DFT results

PET-OMat-S (machine-learned potential) run on intermetallic Ru₃Ni (#187), +3% isotropic strain within the (0001) plane finished: volume per atom = 14 Å³/atom
SevenNet-0+D3(BJ) (machine-learned potential) run on ordered Ge₀.₅Si₀.₅O₂ (#3) finished: volume per atom = 13 Å³/atom
PET-OMat-S (machine-learned potential) run on magnesium manganese oxide (MgMnO₃) (#140) finished: volume per atom = 10 Å³/atom
PBE run on Ta₅CN₄ (#166), P = 3 GPa finished: volume per atom = 11 Å³/atom
SevenNet-0 (machine-learned potential) run on hafnium tin oxide (HfSn₃O₈) (#3) finished: volume per atom = 12 Å³/atom
EAM (force field) run on intermetallic Co₂Ni (#8), uniaxial strain ε = +3% along [001] finished: volume per atom = 11 Å³/atom
MACE-MPA-0 (machine-learned potential) run on Hf2ZrGeO8 (P-4m2) finished: volume per atom = 11 Å³/atom
PBE run on Pt3Cd3SnSb (Pm) finished: volume per atom = 21 Å³/atom